First-principles data

- V3Co4Si (Pmmm): DFT (PBEsol) formation energy -0.22 eV/atom
- tetragonal Ta4Cu (#87): PET-OMat-S (machine-learned potential) formation energy 0.11 eV/atom
- monoclinic ordered Mg0.5Zn0.5Te0.25S0.75 (#8): DFT (PBEsol) formation energy -0.98 eV/atom
- orthorhombic ordered CdPbSe0.5Te1.5 (#38): SOGGA formation energy -0.19 eV/atom
- orthorhombic Ge5SnSe4Te2 (#25): PET-OMAD-S (machine-learned potential) formation energy -0.05 eV/atom
- monoclinic Pb3ZrSn2O9 (#8): LAK (remark: doubtful: it includes the strain energy of another functional's geometry) formation energy -2.14 eV/atom
- orthorhombic Zr3TaAu8 (#71): DFT (r2SCAN) formation energy -0.45 eV/atom
- orthorhombic ZnS (#63): vdW-DF-C09 formation energy -0.63 eV/atom; vs observed: ZnS (sphalerite, F-43m): formation enthalpy -206 kJ/mol (298 K)